DFT results

NH3 adsorbed on fluorinated wurtzite ZnO(10-10), with 11.9 F per nm², coverage 0.75 per nm², intact
functional: r2SCAN+rVV10
remark: the surface is metastable, as it has a lower form; a bond of the surface opens
shortest bond from adsorbate N to surface Zn: 2.01 Å
shortest hydrogen bond (N-H···F, from the adsorbate's H to the acceptor): 2.10 Å
largest change in N-H bond length on adsorption: 0.009 Å

amorphous InGaZnO4 bearing 6.9 OH per nm², with adsorbed NH2, molecularly adsorbed at 0.86 per nm²
functional: r2SCAN+rVV10
remark: one small patch, and a learned potential made the glass; the surface is metastable, as it has a lower form; a bond of the surface opens
shortest bond from adsorbate N to surface Zn: 1.99 Å
shortest hydrogen bond (N-H···O, from the adsorbate's H to the acceptor): 1.73 Å
largest change in N-H bond length on adsorption: 0.025 Å